{"compound": "Ta₂Si", "space_group": "P3̄m1, No. 164", "system": "(101̄0) biaxial strain, ε = -1%", "method": "r²SCAN+rVV10", "density of states within about 0.2 eV of the Fermi level [states/eV per atom]": 0.359, "mean Fermi velocity [10⁵ m/s]": 5.249, "energy relative to the unstrained cell [meV/atom]": 1.482, "mean in-plane stress, positive in tension [GPa]": -1.455}
{"compound": "NiB", "space_group": "Cmcm", "method": "LDA", "density of states within about 0.2 eV of the Fermi level [states/eV per atom]": 0.277, "mean Fermi velocity [10⁵ m/s]": 4.650}
{"compound": "WVS₂Se₂", "space_group": "P3m1, No. 156", "method": "LDA", "density of states within about 0.2 eV of the Fermi level [states/eV per atom]": 0.473, "spin polarisation near the Fermi level [%]": -15.95, "largest spin moment on one atom [μB]": 0.393}
{"compound": "inverse Heusler Mn₂RuSn", "method": "LDA", "density of states within about 0.2 eV of the Fermi level [states/eV per atom]": 1.537, "mean Fermi velocity [10⁵ m/s]": 1.449, "spin polarisation near the Fermi level [%]": -28.51, "largest spin moment on one atom [μB]": 3.151}